Simulation summary

r2SCAN+SOC gives ZrMoAl6 in P4/mmm a D(E) averaged from about 0.4 eV below to about 0.4 eV above E$_F$ of 0.329 states/eV per atom. DFT-HSE06 predicts that a vanadium dopant on a Nb site in Nb$_4$O$_5$ in P4$_2$/nmc, #137 (1 in 16) has a D(E) averaged from about 0.4 eV below to about 0.4 eV above E$_F$ of 0.176 states/eV per atom. DFT-HSE06 gives a neutral Zr vacancy (V$_{Zr}$) in AlTa$_2$ZrC$_2$ in P6$_3$/mmc, #194 (48-atom cell) (remark: doubtful: the average over energy may be far from the value at the Fermi level itself, and can even change the other way) a D(E) averaged from about 0.4 eV below to about 0.4 eV above E$_F$ of 0.225 states/eV per atom. PET-OMat-S (machine-learned potential) gives RhTi$_2$Si$_2$ in C2/m, #12 a modulus of rigidity (Hill average) of 78.24 GPa, an E$_{VRH}$ of 202.1 GPa, a ν$_{VRH}$ of 0.292, a longitudinal wave speed c$_L$ in a polycrystal of 6.861 km s⁻¹, a v$_t$ (polycrystal) of 3.720 km s⁻¹ and a Debye temperature from elastic constants of 501.4 K. GW (G0W0@r2SCAN) gives a Zn dopant on a Mg site (Zn$_{Mg}$) in Al$_2$MgO$_4$ spinel (1 in 8) a calculated largest gap near E$_F$ of 7.896 eV and a calculated HOMO-LUMO gap of 7.896 eV. DFT-r2SCAN predicts that GeSb2Te4 in Pbam (remark: doubtful: it includes the strain energy of another functional's geometry) has a formation energy per atom of 0.0 eV atom⁻¹. Experimentally, GeSb2Te4 (layered tetradymite-like, R-3m) has a formation enthalpy of -79.14 kJ/mol (298 K, silver-saturated, extrapolated from 455-505 K, EMF of galvanic cells). DFT (LDA) gives SbS$_2$ in C2/m, #12 a calculated largest gap near E$_F$ of 0.922 eV and a calculated HOMO-LUMO gap of 0.922 eV. vdW-DF-C09 gives a (010) slab of CoHfSi in Pnma, #62 (7.6 Å film) an E$_{vac}$ − E$_F$ of 4.2 eV.